formula	space group	method	remark	result
rhombohedral PtRu$_3$(0001) slab	R$\bar{3}$m, rhombohedral	r2SCAN	on (0001), next to Pt	barrier to splitting gaseous H2O in r2SCAN 0.98 eV; barrier to splitting adsorbed H2O in r2SCAN 1.23 eV; transition-state energy for splitting H2O in r2SCAN 0.98 eV; energy of H2O's fragments side by side in r2SCAN 0.70 eV
trigonal Be$_2$MnP$_2$	P$\bar{3}$m1, trigonal	r2SCAN	-	energy of formation -0.4 eV/atom
orthorhombic InNb$_8$Na	Pmma, orthorhombic	r2SCAN+rVV10	-	density 7.54 g/cm³; energy above competing phases 95 meV/atom; cohesive energy 5.75 eV/atom; states at Fermi level 1.15 per eV per atom
orthorhombic RuCd$_2$Cl$_6$(100) slab	Pnnm, orthorhombic	r2SCAN+rVV10	-	surface energy 0.5 J/m2